Computed values

Calculations on an O atom (neighbours Ga at 1.86 Å (which has 3 O), Zn at 1.94 Å (4 O), Zn at 1.95 Å (4 O); 3.47 Å from the defect) at an O vacancy holding one H (charge 0; as H on metal; the missing O was bonded to 1 Ga and 2 Zn; nearest metals Zn at 1.4 Å, Zn at 2.0 Å, Ga at 2.6 Å, Ga at 3.2 Å and Zn at 3.5 Å) in amorphous ternary oxide containing gallium and zinc in a mole ratio of 1 to 2 with HSE06 on r2SCAN geometries (remark: a learned potential made the glass; this form is never the stable one in HSE06) yield a net s spin on the atom (in its PAW sphere) of 0.006 electrons and a net p spin on the atom (in its PAW sphere) of 0.075 electrons. Calculations on a surface Al atom (bonded to 6 Ru and 2 Al, and to F of the adsorbate; level with the adsorbate-free surface's top heavy atom; one of 2 alike) beside reacted NF3 (split into N (on Al and Ru) and 3 × F (on Al and Ru)) on clean RuAl(110) (coverage 1.00 per nm²) with RPBE ΔSCF on r2SCAN+rVV10 geometries (remark: its lab check passed, but had no case like this; other products may be lower) yield a core-level Al 2p3/2 binding-energy shift (relative to the substrate's own line) of 0.63 eV. With RPBE//rev-vdW-DF2, we obtain for the elementary step SiH3SiH* → SiH3* + SiH* over the Si termination of hexagonal MoSi2(10-11) (remark: the surface itself rearranges; an earlier saddle may be higher) an activation barrier from the adsorbed reactant of 0.38 eV. With DD-PBE0 on r2SCAN geometries, we obtain for Cu interstitial in a-GeSe2 (charge +1, mean over cells) (remark: not checked against measurements; a learned potential made the glass; the guest binds to a flaw of the glass in some cells) a barrier to migrate 10 Å from its lowest site of 0.84 eV.